- CsBa<sub>2</sub>Ta<sub>3</sub>O<sub>10</sub> (Amm2): DFT (r2SCAN) volume 14.7 Å³ per atom
- (PO<sub>2</sub>I<sub>2</sub>)(P<sub>2</sub>I<sub>5</sub>) (P1): optB86b-vdW net moment 0.00 μB per atom
- SnS<sub>2</sub> (P6<sub>3</sub>mc): DFT (PBE) density 3.65 g/cm³, energy above competing phases -44 meV/atom, cohesive energy 3.48 eV/atom [experiment: SnS2 (P-3m1): cohesive energy 3.49 eV per atom (heats of formation); SnS2 (berndtite, P-3m1): density 4.5 g/cm³ (synthetic)]
- Th<sub>2</sub>RuSi<sub>3</sub> (Fmmm): DFT (PBE) volume 20.6 Å³ per atom